Computed values

Compound  Symmetry  Case  Theory  Result  measured
InAl3P2Sb2  P3m1  (11-20) surface, 4.2 Å film  LDA  CBM depth below vacuum 3.9 eV  -
Mn  Cmcm, orthorhombic  -  HSE06  calculated band gap Eg 0.0 eV  Mn (β, P4132): band gap = 0 eV (metallic, no gap)
ordered Tl2S0.5Se0.5(010) surface  C2/m, monoclinic  8.7 Å film  PBEsol  γ_surf 0.3 J m⁻²  -
iron indium selenide (FeIn2Se4)  I-42m, tetragonal  -  HSE06  net spin moment 0.6 μ_B/atom  -